At the HSE06 level, CdLa3O (No. 221) shows a lowest zone-center optical phonon frequency (negative if imaginary) of 74.54 1/cm.
At the LAK level, BeCd2SSe2 (No. 156) shows a calculated lowest direct band-gap energy E_dir of 1.296 eV.
According to r2SCAN, AlB2-type zirconium boride ([11-20], [1-100] shear strain component = +2.25%) (remark: without LO-TO splitting) has an ω_max(Γ) of 801 1/cm.
According to HSE06, In2PBi (I-42d) (remark: doubtful: it includes the strain energy of another functional's geometry) has an E_form of -0.16 eV/atom.
At the HSE06 level, Zn2Cd3S3Te2 (No. 160) shows a calculated band gap of 0.73 eV.
At the PBEsol level, Zr3Au2Cd (P4/mmm) shows a bulk elastic modulus of 123 GPa.
At the optPBE-vdW level, Cu3Sc3SiSe8 (P-4) shows an average volume per atom of 25.5 Å³/atom.
At the PBEsol level, Li2TlGaTe4 (No. 82) shows an average volume per atom of 31.3 Å³/atom.
According to LDA, HfPt3S3Se5 (No. 6) (remark: doubtful: it includes the strain energy of another functional's geometry) has an E_form of -0.65 eV/atom.
At the PBEsol level, FeNi3S4 (No. 215) shows a net magnetic moment μ of 0.06 μB per atom.
According to RPA@r2SCAN, NiSiP2 (No. 115) has an E_form of -0.23 eV/atom.
At the MACE-MPA-0 (machine-learned potential) level, KB3S5 (P1) (-1.2% uniaxial strain along [010]) (remark: without LO-TO splitting) shows an ω_max(Γ) of 858 1/cm.